Calculated properties

low-density amorphous InGaZnO4 (5.53 g/cm³) with an O vacancy, sample #4, 168 atoms by HISS + transition-state theory with r2SCAN prefactors (remark: a learned potential made the glass; not checked against measurements; corrected for the glass's own relaxation) → log10 of the defect diffusion coefficient in cm²/s at 100 °C, with the Fermi level at the CBM and trapping at charge 0 -31.3, log10 of the defect diffusion coefficient in cm²/s at 200 °C, with the Fermi level at the CBM and trapping at charge 0 -24.6, log10 of the defect diffusion coefficient in cm²/s at 300 °C, with the Fermi level at the CBM and trapping at charge 0 -20.2, log10 of the defect diffusion coefficient in cm²/s at 400 °C, with the Fermi level at the CBM and trapping at charge 0 -17.1